[ωB97M-V//r2SCAN+rVV10] amorphous Si₃N₄, surface groups: 4.3 NH₂/nm² + 4.3 NH/nm², reaction N-H* + TiCl4 → N-TiCl3* + HCl at a full inhibitor layer of acetic acid (bound by AcOH + NH2* → C2H3O2* + NH3; 4.3 per nm²), less one molecule per cell,, 1.16 nm² supercell (remark: not checked against measurements; its edge-sharing tetrahedra may be unusually reactive; one patch of a glass that a learned potential made; the slab has a lower form): ΔE‡ relative to the separated reactants = -0.12 eV, ΔE‡ (from the adsorbed state) = 1.40 eV, E(adsorbed products) − E(separated reactants) = -0.53 eV, reaction energy between isolated reactants and isolated products = -0.50 eV
[r2SCAN+rVV10] clean Ru(0001) surface, reaction RuO4 → RuO3* + O* at a full inhibitor layer of isopropanol (bound by iPrOH → C3H7O* + ½ H2; 3.8 per nm²), less one molecule per cell,, 1.57 nm² supercell (remark: not checked against measurements; an unconfirmed saddle): ΔE‡ relative to the separated reactants = -5.53 eV, TS energy on the inhibited surface relative to that on the uninhibited surface, each at its best site = -0.27 eV
[r2SCAN+rVV10] OH-terminated amorphous SiO₂ (4.1 OH nm⁻²), reaction Mo(CO)6 → Mo(CO)5* + CO at a full inhibitor layer of butyltrihydroxysilane (bound by Si(nBu)(OH)3 + H* → SiC4H11O2* + H2O; 2.8 per nm²), 1.45 nm² supercell (remark: not checked against measurements; from a constrained structure, not a true saddle; one patch of a glass that a learned potential made; the slab has a lower form): ΔE‡ relative to the separated reactants = 1.15 eV, ΔE‡ (from the adsorbed state) = 1.82 eV, TS energy on the inhibited surface relative to that on the uninhibited surface, each at its best site = 0.78 eV
[r2SCAN+rVV10] clean Mo(110) surface, reaction [C6H6N]* + Mo(NtBu)2(NMe2)2 → NMe2* + [C6H6N]Mo(NtBu)2(NMe2)* (Mo(NtBu)2(NMe2)2 = bis(tert-butylimido)bis(dimethylamido)molybdenum) at a full inhibitor layer of aniline (bound by aniline → C6H6N* + ½ H2; 2.6 per nm²), less one molecule per cell,, 1.54 nm² supercell (remark: not checked against measurements; an unconfirmed saddle): ΔE‡ relative to the separated reactants = -0.93 eV, ΔE‡ (from the adsorbed state) = 0.22 eV
[ωB97M-V//r2SCAN+rVV10] amorphous HfO2 with 6.7 OH per nm², reaction [C4H9S]* + HfCl4 → Cl* + [C4H9S]HfCl3 at a full inhibitor layer of butanethiol (bound by BuSH + OH* → C4H9S* + H2O; 3.3 per nm²), 1.19 nm² cell (remark: not checked against measurements; from a constrained structure, not a true saddle; one patch of a glass that a learned potential made; the products lie above the transition state): ΔE‡ relative to the separated reactants = -0.57 eV
[optB88-vdW//r2SCAN+rVV10] clean W(110) surface, reaction MoCp2H2 → C10H11Mo* + H* (by C-H scission; MoCp2H2 = bis(cyclopentadienyl)dihydridomolybdenum) at a full inhibitor layer of (dimethylamino)trimethylsilane (bound by SiMe3(NMe2) → SiC5H14N* + ½ H2; 2.0 per nm²), 1.48 nm² supercell (remark: not checked against measurements; other bonds change too; the inhibitors move aside, over an unknown barrier; the top may be a constrained point on the way into the layer): ΔE‡ relative to the separated reactants = 1.75 eV
[rev-vdW-DF2//r2SCAN+rVV10] bare TiN(100) slab, reaction MoO2Cl2 → MoO2Cl* + Cl* at a full inhibitor layer of butyltrihydroxysilane (bound by Si(nBu)(OH)3 → SiC4H11O3* + ½ H2; 5.6 per nm²), less one molecule per cell,, 1.78 nm² supercell (remark: not checked against measurements; from a constrained structure, not a true saddle): ΔE‡ relative to the separated reactants = 0.21 eV, ΔE‡ (from the adsorbed state) = 0.98 eV, TS energy on the inhibited surface relative to that on the uninhibited surface, each at its best site = 3.46 eV
[r2SCAN+rVV10] OH-terminated amorphous Al₂O₃ (7.2 OH nm⁻²), reaction Mo(cht)(CO)3 → Mo(cht)(CO)2* + CO (Mo(cht)(CO)3 = tricarbonyl(cycloheptatriene)molybdenum) at a full inhibitor layer of acetylacetone (enol) (bound by Hacac + OH* → C5H7O2* + H2O; 3.6 per nm²), less one molecule per cell,, 1.11 nm² supercell (remark: not checked against measurements; a lower path may exist; an unconfirmed saddle; one patch of a glass that a learned potential made; the slab has a lower form): ΔE‡ relative to the separated reactants = 2.01 eV, ΔE‡ (from the adsorbed state) = 2.74 eV, TS energy on the inhibited surface relative to that on the uninhibited surface, each at its best site = 1.81 eV
[r2SCAN+rVV10] clean Si(001)-2×1, with one Ge atom in the nearest like top site that isn't bonded to the site, reaction PH3(g) → PH2* + H* (dissociative adsorption) at the two atoms of one dimer (bare Si and bare Si), 2.36 nm² cell (remark: this method missed its lab check on barriers): ΔETS with reactants at infinite separation as reference = -0.57 eV, reverse activation barrier Ea(rev) = 1.79 eV
[optB88-vdW//r2SCAN+rVV10] bare Cu(111), reaction Ta(NMe2)5 → C10H29N5Ta* + H* (by C-H scission; Ta(NMe2)5 = pentakis(dimethylamido)tantalum) at a full inhibitor layer of butanethiol (bound by BuSH → C4H9S* + ½ H2; 6.1 per nm²), 1.48 nm² cell (remark: not checked against measurements; a surface atom is drawn up, over an unknown barrier; from a constrained structure, not a true saddle): ΔE‡ relative to the separated reactants = 4.14 eV, ΔE‡ (from the adsorbed state) = 4.88 eV, TS energy on the inhibited surface relative to that on the uninhibited surface, each at its best site = 4.73 eV